DFT results

Y₂Si₂O₇ (amorphous), reaction Y-O + H2O → Y-OH + H-O of one molecule with one Y-O bond, at one 2.31 Å bond picked as typical, with the attacked Y bonded to 7 O, and the leaving O to 1 Si and 2 Y at angles of 87° and 127° to the bond, before the molecule comes | r2SCAN+rVV10 (remark: a learned potential made the glass) | Bader charge of the attacked Y 2.24 e | Bader charge of the leaving O -1.56 e